RbCoZrS3 in No. 11; r²SCAN; V_zz at the Rb nucleus -4.41 ×10²¹ V/m²; electric field gradient asymmetry η at the rubidium nucleus 0.66; abs(C_Q) for Rb 14.2 MHz; highest NQR transition frequency for Rb 7.62 MHz; V_zz at the Co nucleus 1.96 ×10²¹ V/m²; electric field gradient asymmetry η at the cobalt nucleus 0.37
Sr2Pt3InSi4 in No. 115; r²SCAN; V_zz at the Sr nucleus 2.74 ×10²¹ V/m²; electric field gradient asymmetry η at the strontium nucleus 0.66; abs(C_Q) for Sr 20.2 MHz; highest NQR transition frequency for Sr 3.24 MHz; V_zz at the In nucleus -8.74 ×10²¹ V/m²; electric field gradient asymmetry η at the indium nucleus 0.00
RbAcTiSe4 in No. 11; r2SCAN+rVV10; V_zz at the Ti nucleus -2.74 ×10²¹ V/m²; electric field gradient asymmetry η at the titanium nucleus 0.29; abs(C_Q) for Ti 16.4 MHz; highest NQR transition frequency for Ti 3.48 MHz
YRh4GaSn2 in No. 166; r²SCAN; V_zz at the Y nucleus -4.87 ×10²¹ V/m²; electric field gradient asymmetry η at the yttrium nucleus 0.00; V_zz at the Ga nucleus -7.35 ×10²¹ V/m²; electric field gradient asymmetry η at the gallium nucleus 0.00; abs(C_Q) for Ga 30.4 MHz; highest NQR transition frequency for Ga 15.2 MHz
AsPO5 in No. 19; r²SCAN; V_zz at the As nucleus 5.02 ×10²¹ V/m²; electric field gradient asymmetry η at the arsenic nucleus 0.71; abs(C_Q) for As 37.8 MHz; highest NQR transition frequency for As 20.4 MHz; V_zz at the P nucleus 1.42 ×10²¹ V/m²; electric field gradient asymmetry η at the phosphorus nucleus 0.62
Co2Ni9Ga in No. 123; r²SCAN; V_zz at the Co nucleus -5.08 ×10²¹ V/m²; electric field gradient asymmetry η at the cobalt nucleus 0.00; abs(C_Q) for Co 51.6 MHz; highest NQR transition frequency for Co 11.1 MHz; V_zz at the Ga nucleus -0.13 ×10²¹ V/m²; electric field gradient asymmetry η at the gallium nucleus 0.00
La6SiSb2Te3 in No. 12; r2SCAN+rVV10; V_zz at the Si nucleus 0.38 ×10²¹ V/m²; electric field gradient asymmetry η at the silicon nucleus 0.01; V_zz at the Sb nucleus 1.76 ×10²¹ V/m²; electric field gradient asymmetry η at the antimony nucleus 0.17; abs(C_Q) for Sb 23.2 MHz; highest NQR transition frequency for Sb 6.90 MHz
Hf6CoTe2 in P-62m; r²SCAN; V_zz at the Co nucleus 4.36 ×10²¹ V/m²; electric field gradient asymmetry η at the cobalt nucleus 0.00; abs(C_Q) for Co 44.3 MHz; highest NQR transition frequency for Co 9.49 MHz; V_zz at the Te nucleus -9.98 ×10²¹ V/m²; electric field gradient asymmetry η at the tellurium nucleus 0.00